DFT results

With RPBE, we obtain for Σ5 (210)[001] symmetric tilt grain boundary in fcc Cu (remark: not checked against measurements) a work of separation of 1.99 J/m2.
Calculations on the gas-phase dissociative ionization e⁻ + AlMe2(vinyl) → AlMe(vinyl)⁺ + CH3 + 2 e⁻ with ωB97M-V//ωB97X-D3(BJ) (remark: not checked against measurements) yield a thermochemical threshold at 0 K of 9.72 eV.
Calculations on HfO2 with the monoclinic P21/c structure, Ba acceptors on 3.12% of the cation sublattice, O-site vacancies (1.56%) providing charge compensation (+1% biaxial strain relative to the polar phase's (111) plane, lowest-energy orientation for this phase, one Hf31BaO63 SQS cell) with r2SCAN (remark: not checked against measurements) yield a ⟨ε^S⟩, static relative permittivity of 18.9, a static κ normal to the film at fixed strain, with the long axis about 55° and the 2-fold axis about 55° off the film normal and the normal in the obtuse angle of 20.8, a one third of the trace of the optical dielectric tensor of 4.69, a lowest eigenvalue of the clamped static dielectric tensor of 16.0, a middle principal static relative permittivity at fixed strain of 19.7 and a largest principal static dielectric constant at fixed strain of 20.9.
With r2SCAN ΔSCF, we obtain for an In atom (neighbours O at 2.06, 2.08, 2.11 and 2.32 Å; H at 1.85 Å; nearest metal Ga at 3.14 Å; 1.84 Å from the defect) at an O vacancy holding one H (charge -1; as H on metal; the missing O was bonded to 4 In; nearest metals In at 1.9 Å, In at 2.4 Å, In at 2.7 Å, In at 2.9 Å and In at 3.5 Å) in amorphous In-Ga-Zn oxide (In:Ga:Zn = 2:1:1) (remark: not checked against measurements; a learned potential made the glass; it may ionize in a larger cell; metals trap two of the electrons, and in HSE06 such forms are almost never as stable as charge +1; without the cell's charged background, about 0.2 eV higher per unit of positive charge) an In 3d XPS binding energy shift vs. the mean over In atoms in the defect-free film of 0.15 eV.
With r2SCAN-D4//ωB97X-D3(BJ), we obtain for gaseous TiCl4(NH3) (name: amminetetrachlorotitanium) (remark: not checked against measurements) a VIE of 10.29 eV, an IE_ad of 9.66 eV, an electron affinity (vertical) of 1.66 eV, an EA_ad of 2.19 eV and an anion vertical electron detachment energy (VEDE) of 2.49 eV.
Calculations on the band of the antisymmetric C-H stretch of CH3 bonded to C (6 modes per cell) at the reacting site after the step Ge-H* + Hf(NEtMe)4 → Ge-Hf(NEtMe)3* + HNEtMe on hydrogen-terminated germanium (100)-(2×1) with one hydrogen atom at each end of every dimer (1.3 nm² per periodic cell) with PBEsol (remark: not checked against measurements; the product may have lower forms) yield an IR intensity per cell with the field normal to the surface of 20 km/mol.
With HSE06, we obtain for a defect pair of a P atom occupying a Si lattice site and a C atom occupying a Si lattice site in α-quartz silicon dioxide in #154 (lowest-energy structure taken separately for each charge) (remark: not checked against measurements) a ΔE^f (q = +1, EF = Ev, hydrostatic, ΔV/V0 = -1.5%) of -85 meV, a ΔE^f (q = +1, EF = Ev, hydrostatic, ΔV/V0 = +1.5%) of 89 meV, a change in defect formation energy at -2% biaxial strain in the (001) plane for charge state +1, with the Fermi level at the VBM of -229 meV, a change in defect formation energy at +2% biaxial strain in the (001) plane for charge state +1, with the Fermi level at the VBM of 232 meV, an E_form(ε = -1%) − E_form(ε = 0), uniaxial σ ∥ [100], q = +1, EF = EV, lowest-energy orientation of -82 meV and an E_form(ε = +1%) − E_form(ε = 0), uniaxial σ ∥ [100], q = +1, EF = EV, lowest-energy orientation of 36 meV.
With rev-vdW-DF2, we obtain for the reaction 10 Al(CH3)2Cl(g) + TiF4(g) + 7/2 H2(g) → TiAl(s) + 4 Al(CH3)2F(g) + 5 Al(CH3)Cl2(g) + 7 CH4(g) (remark: this method missed its lab check, putting depositions too far uphill) an electronic contribution to the reaction energy of -4.62 eV, a free energy change of the reaction at 200 °C, 1 bar of each gas of -4.25 eV, a free energy change of the reaction at 300 °C, 1 bar of each gas of -4.28 eV and a free energy change of the reaction at 400 °C, 1 bar of each gas of -4.30 eV.
Calculations on the reaction cyclo[C(CH2CH3)(SiH2)CHCHCHCH]* → cyclo[C(CH2CH3)(SiH)CHCHCHCH]* + H* on Si-terminated IrSi(011) (axes b < a < c) with r2SCAN+rVV10//rev-vdW-DF2 (remark: not checked against measurements) yield a reaction energy E_rxn, non-interacting separate adsorbates of -0.13 eV.
With HSE06, we obtain for an N dangling bond (backed by two Si) near the interface of Si2N2O on Si(001) (4.6 Å deep in a-Si2N2O, measured from interface 1) (remark: one site in one model; one charge is only metastable; this method missed its lab check) a (0/-1) charge transition level above the Si VBM of -0.29 eV.
Calculations on the gas-phase dissociation Ti(vinyl)Cl3⁺ (rearranged) → Ti(vinyl)Cl2 + Cl⁺ with ωB97M-V//ωB97X-D3(BJ) (remark: not checked against measurements; unsure, as CCSD(T) disagrees) yield a dissociation energy at 0 K of 8.02 eV.
With r2SCAN+rVV10, we obtain for the reaction InMe3 → InMe2* + Me* (InMe3 = trimethylindium) at a full inhibitor layer of aniline (bound by aniline → C6H6N* + ½ H2; 2.6 per nm²) on Mo(110) (clean surface) (in-plane cell area 1.54 nm²) (remark: an unconfirmed saddle) a Bader partial charge on the reacting In atom in the transition-state structure of 1.28 e and a Bader partial charge on the reacting C atom in the transition-state structure of -0.43 e.
With PBEsol, we obtain for polar orthorhombic (Pca21) HfO2 with In on 6.25% of the cation sites and Ta on 6.25% of the cation sites (stress-free, one quasi-random Hf28In2Ta2O64 cell) (remark: not checked against measurements) a bulk modulus (Voigt–Reuss–Hill average) of 213 GPa and a Hill average of the shear modulus, μH of 109 GPa.
Calculations on [Ga(C6H4NO2)(H2O)4]2+ in water (octahedral, singlet, ligand bound by 1 carboxyl O and 1 ring N; ligand, in any protonation state: picolinate) with B3LYP-D4/C-PCM with 12 explicit outer waters yield a mean gallium–carboxyl oxygen bond length of 1.970 angstrom, a mean Ga–N_ring bond distance of 2.057 angstrom, a mean Ga–O(water) bond distance of 2.013 angstrom, a number of H-bonds donated to outer-shell waters of 8 and a number of hydrogen bonds donated to the solute by outer-shell water molecules of 2.
With ωB97M-V//ωB97X-D3(BJ), we obtain for gaseous Co(OSi(NH2)3)(CO)2 (remark: a ground state's spin is unsure) a ground-state spin degeneracy 2S+1 of 3.
With RPBE//rev-vdW-DF2, we obtain for the surface reaction BBr(ads) → B(ads) + Br(ads) on W(110) an Ea from the adsorbed reactant of 0.43 eV.